At the DFT-PBEsol level, structurally amorphous Ru50W50 (from a melt-quench simulation) (remark: a learned potential made the glass) shows a typical nearest-neighbor distance rNN among Ru atoms of 2.57 angstrom, a typical interatomic distance from ruthenium to the closest tungsten of 2.54 angstrom and a typical nearest-neighbor distance rNN among W atoms of 2.65 angstrom.